Crystal & Symmetry & Case & Functional & Remark & Result \\
\hline
adsorbed NH$_{3}$ on the (100) surface of iridium & - & slab cell with a surface area of 1.19 nm² & rev-vdW-DF2 & - & work function Φ at 6.7 nm⁻² 2.30 eV; q$_{Bader}$ per adsorbate (average, 6.7 nm⁻²) 0.04 e \\
trigonal Pd$_{2}$Al$_{3}$ & P$\bar{3}$m1, trigonal & unsupported nanowire of diameter 0.97 nm with its axis along [0001], made, modeled as a periodic Al$_{14}$Pd$_{10}$ cell of 24 atoms & PBEsol on rescaled r2SCAN geometries & this method missed its lab check on elements' work functions & work function Φ 4.52 eV \\